## Rb2GeBr3Cl2I (P1, No. 1)
rMGGAC results
photon energy at which the absorption coefficient reaches 10 μm⁻¹: 5.514 eV
optical reflectivity at a wavelength of 589 nm: 9.907 %
optical constant n at 589 nm: 1.891
extinction coefficient κ (λ = 589 nm): 0.195
optical constant n at 193 nm: 2.059
extinction coefficient κ (λ = 193 nm): 0.665

## Na2MnSnS4 (I-4, No. 82)
DD-PBE0 results
remark: doubtful: the result may have an error that comes from the set-up or the analysis
photon energy at which the absorption coefficient reaches 10 μm⁻¹: 2.932 eV